DFT results

interstitial H near the SiO2/Si0.75Ge0.25(110) interface, with the Si0.75Ge0.25 strained to Si, 0.6 Å into the Si0.75Ge0.25 from interface 2, bonded to 1 O at charge +1, bonded to 1 Si at charge -1; TASK (remark: one site in one model; a metastable level in HSE06; its depth differs with its charge; the same calculation in HSE06 missed its lab check); transition level above valence band of Si0.75Ge0.25 (+1/0): 0.39 eV